{"compound": "Zn7Au4Cu", "space_group": "#2", "method": "r2SCAN", "PDOS(EF) of copper 3d orbitals per eV per atom of Cu": 0.060, "PDOS(EF) of gold 5d orbitals per eV per atom of Au": 0.056, "PDOS(EF) of zinc 3d orbitals per eV per atom of Zn": 0.005}
{"compound": "Ir3NbLa2Ge4", "space_group": "#115", "method": "r2SCAN", "PDOS(EF) of lanthanum 5d orbitals per eV per atom of La": 0.64, "PDOS(EF) of lanthanum 4f orbitals per eV per atom of La": 0.10, "PDOS(EF) of niobium 4d orbitals per eV per atom of Nb": 1.09, "PDOS(EF) of iridium 5d orbitals per eV per atom of Ir": 0.66, "PDOS(EF) of germanium 4s orbitals per eV per atom of Ge": 0.036, "PDOS(EF) of germanium 4p orbitals per eV per atom of Ge": 0.36}
{"compound": "Ga2Au8Mg", "space_group": "#2", "method": "r2SCAN", "PDOS(EF) of gold 5d orbitals per eV per atom of Au": 0.063, "PDOS(EF) of gallium 4s orbitals per eV per atom of Ga": 0.095, "PDOS(EF) of gallium 4p orbitals per eV per atom of Ga": 0.31}
{"compound": "Ir3MnLa2Ge4", "space_group": "#115", "method": "r2SCAN", "PDOS(EF) of lanthanum 5d orbitals per eV per atom of La": 0.64, "PDOS(EF) of lanthanum 4f orbitals per eV per atom of La": 0.091, "PDOS(EF) of manganese 3d orbitals per eV per atom of Mn": 0.54, "PDOS(EF) of iridium 5d orbitals per eV per atom of Ir": 0.54, "PDOS(EF) of germanium 4s orbitals per eV per atom of Ge": 0.028, "PDOS(EF) of germanium 4p orbitals per eV per atom of Ge": 0.37}
{"compound": "Ti4CuInN2", "space_group": "P-6m2", "method": "r2SCAN", "PDOS(EF) of titanium 3d orbitals per eV per atom of Ti": 0.86, "PDOS(EF) of copper 3d orbitals per eV per atom of Cu": 0.21, "PDOS(EF) of indium 5s orbitals per eV per atom of In": 0.014, "PDOS(EF) of indium 5p orbitals per eV per atom of In": 0.12, "PDOS(EF) of nitrogen 2p orbitals per eV per atom of N": 0.058}
{"compound": "Ca2Cu4ZnGe3", "space_group": "P-4m2", "method": "r2SCAN", "PDOS(EF) of calcium 3d orbitals per eV per atom of Ca": 0.44, "PDOS(EF) of copper 3d orbitals per eV per atom of Cu": 0.13, "PDOS(EF) of zinc 3d orbitals per eV per atom of Zn": 0.009, "PDOS(EF) of germanium 4s orbitals per eV per atom of Ge": 0.032, "PDOS(EF) of germanium 4p orbitals per eV per atom of Ge": 0.51}
{"compound": "Sc3TiRu4", "space_group": "R-3m", "method": "r2SCAN", "PDOS(EF) of scandium 3d orbitals per eV per atom of Sc": 0.46, "PDOS(EF) of titanium 3d orbitals per eV per atom of Ti": 0.59, "PDOS(EF) of ruthenium 4d orbitals per eV per atom of Ru": 0.53}
{"compound": "AlAg2Ca", "space_group": "#62", "method": "r2SCAN", "PDOS(EF) of calcium 3d orbitals per eV per atom of Ca": 0.32, "PDOS(EF) of silver 4d orbitals per eV per atom of Ag": 0.044, "PDOS(EF) of aluminum 3p orbitals per eV per atom of Al": 0.55}
{"compound": "Lu2Fe2O7", "space_group": "Fd-3m", "method": "r²SCAN+U", "PDOS(EF) of lutetium 5d orbitals per eV per atom of Lu": 0.015, "PDOS(EF) of lutetium 4f orbitals per eV per atom of Lu": 0.010, "PDOS(EF) of iron 3d orbitals per eV per atom of Fe": 0.20, "PDOS(EF) of oxygen 2p orbitals per eV per atom of O": 0.21}
{"compound": "NiCo3Sb12", "space_group": "#148", "method": "r2SCAN", "PDOS(EF) of cobalt 3d orbitals per eV per atom of Co": 0.52, "PDOS(EF) of nickel 3d orbitals per eV per atom of Ni": 0.57, "PDOS(EF) of antimony 5s orbitals per eV per atom of Sb": 0.053, "PDOS(EF) of antimony 5p orbitals per eV per atom of Sb": 0.14}
{"compound": "CrScC2", "space_group": "#194", "method": "r2SCAN", "PDOS(EF) of scandium 3d orbitals per eV per atom of Sc": 0.37, "PDOS(EF) of chromium 3d orbitals per eV per atom of Cr": 0.87, "PDOS(EF) of carbon 2p orbitals per eV per atom of C": 0.093}
{"compound": "Zr2NiS4", "space_group": "#227", "method": "r2SCAN", "PDOS(EF) of nickel 3d orbitals per eV per atom of Ni": 0.69, "PDOS(EF) of zirconium 4d orbitals per eV per atom of Zr": 0.25, "PDOS(EF) of sulfur 3p orbitals per eV per atom of S": 0.070}
{"compound": "Sc6PdP2Se3", "space_group": "C2/m", "method": "r2SCAN", "PDOS(EF) of scandium 3d orbitals per eV per atom of Sc": 0.82, "PDOS(EF) of palladium 4d orbitals per eV per atom of Pd": 0.099, "PDOS(EF) of phosphorus 3p orbitals per eV per atom of P": 0.051, "PDOS(EF) of selenium 4p orbitals per eV per atom of Se": 0.065}
{"compound": "VLiTe2", "space_group": "#12", "method": "r2SCAN", "PDOS(EF) of vanadium 3d orbitals per eV per atom of V": 0.56, "PDOS(EF) of tellurium 5s orbitals per eV per atom of Te": 0.002, "PDOS(EF) of tellurium 5p orbitals per eV per atom of Te": 0.32}
{"compound": "W2RuIr", "space_group": "Pmma", "method": "r2SCAN", "PDOS(EF) of tungsten 5d orbitals per eV per atom of W": 0.63, "PDOS(EF) of ruthenium 4d orbitals per eV per atom of Ru": 0.87, "PDOS(EF) of iridium 5d orbitals per eV per atom of Ir": 0.49}
{"compound": "cubic V4GaS8", "method": "r2SCAN", "PDOS(EF) of gallium 4s orbitals per eV per atom of Ga": 0.007, "PDOS(EF) of gallium 4p orbitals per eV per atom of Ga": 0.014, "PDOS(EF) of vanadium 3d orbitals per eV per atom of V": 0.54, "PDOS(EF) of sulfur 3p orbitals per eV per atom of S": 0.048}